F6GeTe2Zn3 (C2, no. 5) | vdW-DF3-opt2 | calculated maximum gap around the Fermi energy 1.636 eV | calculated HOMO-LUMO gap 1.636 eV